Computed values

| Compound | Symmetry | System | Theory | Result |
|---|---|---|---|---|
| FePtNi$_{2}$ | I4/mmm, No. 139 | neutral iron-on-nickel antisite defect (Fe$_\text{Ni}$), 32-atom cell | r2SCAN meta-GGA | DOS within ~0.4 eV of E$_{F}$ 0.702 states/eV per atom; spin polarisation near the Fermi level -62.83 %; total magnetic moment per cell 42.18 Bohr magnetons; maximum local spin moment 3.265 Bohr magnetons |
| Ta$_{2}$Zn$_{3}$Al$_{3}$ | Pmmm, No. 47 | indium-on-zinc substitution (In$_\text{Zn}$) (next to 4 Al, 4 Ta and 4 Zn), 1 in 12 | r²SCAN+D3(BJ) | DOS within ~0.4 eV of E$_{F}$ 0.318 states/eV per atom |
| In$_{3}$Sn$_{5}$ | Pmmm, No. 47 | - | HSE06 hybrid DFT | DOS within ~0.4 eV of E$_{F}$ 0.453 states/eV per atom |
| Mn$_{6}$CoPt | P4/mmm, No. 123 | iron-on-cobalt substitution (Fe$_\text{Co}$), 1 in 4 | r2SCAN meta-GGA | DOS within ~0.4 eV of E$_{F}$ 0.624 states/eV per atom; spin polarisation near the Fermi level -49.45 %; total magnetic moment per cell 103.7 Bohr magnetons; maximum local spin moment 4.030 Bohr magnetons |